First-principles data

r2SCAN+rVV10 gives cubic Ga1 La3 O1 [Pm-3m] a 450 nm reflectance of 62 %, a 550 nm reflectance of 58 %, a 633 nm reflectance of 66 % and a 650 nm reflectance of 66 %.